Calculations on the reaction O-H* + GeCl4 → O-GeCl3* + HCl on model SiOCH: methylated a-SiO₂, 2.8 Si-CH₃ nm⁻², 1.4 OH nm⁻² (1.45 nm² supercell) with ωB97M-V//r2SCAN+rVV10 with a CCSD(T) cluster correction (remark: r2SCAN+rVV10 missed its lab check on barriers; one patch of a glass that a learned potential made; the slab may have a lower form) yield a transition-state level, with the zero of energy at the separated reactants of 0.75 eV.